r2SCAN+U+rVV10 gives Cl6KNiSc (P312) a volume per atom of 26.3 Å^3/atom.
r2SCAN meta-GGA gives IrSr4 (I4_1/amd) a volume per atom of 41.2 Å^3/atom.
r2SCAN meta-GGA gives β-AsLiSe2 a hydrostatic pressure coefficient of the energy gap of -134 meV/GPa, a calculated band gap volume deformation potential of 3.01 eV, a calculated V(∂Eg^dir/∂V) of 2.61 eV and a bulk modulus of 22.4 GPa.
r2SCAN meta-GGA predicts that BaPd2Si4 (I4/mmm) has an intensity reflection coefficient at 450 nm of 46 %, an intensity reflection coefficient at 550 nm of 61 %, an intensity reflection coefficient at 633 nm of 66 % and an intensity reflection coefficient at 650 nm of 66 %.